Calculated properties

Compound & Case & Method & Remark & Result \\
\hline
bare amorphous HfO2 & reaction Hf(OtBu)4 → Hf(OtBu)3* + OtBu* (Hf(OtBu)4 = tetrakis(tert-butoxo)hafnium), 1.19 nm² cell, gas at 10 Pa & transition-state theory on rev-vdW-DF2//r2SCAN+rVV10 & this method missed its lab check on sticking probabilities; crowded by its periodic images; one patch of a glass that a learned potential made; the product can fall back, so it assumes a further step that takes 1 s & log10 of the net rate per site in s⁻¹ at 150 °C, ignoring competing reactions 1.5; log10 of the net rate per site in s⁻¹ at 250 °C, ignoring competing reactions 1.4; log10 of the net rate per site in s⁻¹ at 350 °C, ignoring competing reactions 1.3; log10 of the net rate per site in s⁻¹ at 450 °C, ignoring competing reactions 1.0 \\
amorphous SiO$_2$ surface bearing 4.1 OH groups per nm² & reaction O-[C3H9Si]* + Si(NCO)4 → O-Si(NCO)3* + [C3H9Si]NCO at a full inhibitor layer of (dimethylamino)trimethylsilane (bound by SiMe3(NMe2) + H* → SiC3H9* + C2H7N; 2.8 per nm²), 1.45 nm² supercell, gas pressure 10 Pa & transition-state theory on HSE06-D3(BJ)//r2SCAN+rVV10 & not checked against measurements; an unconfirmed saddle; one patch of a glass that a learned potential made; the separated products may be too high; the slab has a lower form; with estimated vibrations & log10 of the net rate per site in s⁻¹ at 150 °C, ignoring competing reactions -25.9; log10 of the net rate per site in s⁻¹ at 250 °C, ignoring competing reactions -21.7; log10 of the net rate per site in s⁻¹ at 350 °C, ignoring competing reactions -18.8 \\
clean TiN(100) surface & reaction MoCl5 → MoCl4* + Cl* at a full inhibitor layer of phenol (bound by phenol → C6H5O* + ½ H2; 5.6 per nm²), less one molecule per cell,, 1.78 nm² supercell, gas pressure 10 Pa & transition-state theory on optB88-vdW//r2SCAN+rVV10 & not checked against measurements; each molecule is taken to wait as the bound ion; from a constrained structure, not a true saddle; its electronic state is in doubt; the adsorbed precursor is ionized, so this holds only at about one per cell; the top may be a constrained point on the way into the layer; with estimated vibrations & Arrhenius activation energy referenced to the adsorbed state at 400 °C 2.12 eV; log10 k$_{fwd}$ (k$_{fwd}$ in s⁻¹, adsorbed reactant) at 400 °C -4.7 \\
bare Cu(111) & reaction Co(CO)3(NO) → Co(CO)3* + NO* at a full inhibitor layer of butanethiol (bound by BuSH → C4H9S* + ½ H2; 6.1 per nm²), 1.48 nm² cell, gas at 10 Pa & transition-state theory on optB88-vdW//r2SCAN+rVV10 & not checked against measurements; from a constrained structure, not a true saddle; the inhibitors move aside, over an unknown barrier; with estimated vibrations & Arrhenius activation energy referenced to the adsorbed state at 250 °C 3.61 eV; log10 k$_{fwd}$ (k$_{fwd}$ in s⁻¹, adsorbed reactant) at 250 °C -22.5; log10 of the reactive uptake coefficient at 250 °C -36.1 \\
bare W(110) & MoO2Cl2 adsorbed on a full inhibitor layer of butanethiol (bound by BuSH → C4H9S* + ½ H2; 6.1 per nm²), less one molecule per cell,, 1.48 nm² cell & transition-state theory on optB88-vdW//r2SCAN+rVV10 & not checked against measurements; it binds more strongly between the inhibitors; the adsorbed precursor is ionized, so this holds only at about one per cell; the reference layer relaxed to a lower form; with estimated vibrations & activation energy for molecular desorption from the Arrhenius equation at 400 °C 0.93 eV; log10(k$_{des}$/s⁻¹) for molecular desorption at 250 °C 7.5; log10(k$_{des}$/s⁻¹) for molecular desorption at 400 °C 9.5; log10(k$_{des}$/s⁻¹) for molecular desorption at 550 °C 10.7 \\
bare Ru(0001) surface & reaction Ru(tmm)(CO)3 → Ru(tmm)(CO)3* (between the inhibitors; Ru(tmm)(CO)3 = tricarbonyl(trimethylenemethane)ruthenium) at a full inhibitor layer of FC6H4NH2 (bound by FC6H4NH2 → C6H5NF* + ½ H2; 2.5 per nm²), less one molecule per cell,, 1.57 nm² periodic slab model & rev-vdW-DF2//r2SCAN+rVV10 & not checked against measurements & ΔE$_r$ for forming the adsorbed products from the non-interacting reactants -1.38 eV \\